Within r2SCAN+rVV10, NiAl (R-3m, #166) is found to have a calculated E_gap of 0.0 eV. When NiAl (CsCl structure, Pm-3m) is measured, the band gap is 0 eV (metallic, no gap).

A (11-20)-oriented slab of ZrWC2 (with a thickness of about 9 Å, orientation given in the ordered crystal's own axes) was studied in PBEsol, where its calculated E_gap equals 0.0 eV.

GeSiO4 (C222_1, #20) was studied in HSE06@PBE, where its calculated E_gap equals 6.1 eV.

MoSTe (R3m) was studied in PBE+D3(BJ), where its calculated E_gap equals 0.3 eV.

Within HSE06, the (010) surface of Ba3Zn2As4 (C2/m) (9.0 Å film) is found to have a calculated E_gap of 0.5 eV.

ZrO2(010) (Pca2_1, #29) (slab thickness = 5.1 Å) was studied in PBE, where its calculated E_gap equals 3.3 eV. When ZrO2 (phase not stated) is measured, the band gap is 5.8 eV (gate oxide).

MgZnSe2 (R3m, #160) was studied in PBEsol, where its calculated E_gap equals 1.6 eV.

MgCdZn2O4(11-20) (P3m1, #156) (slab thickness = 6.6 Å) was studied in PBEsol, where its calculated E_gap equals 1.5 eV.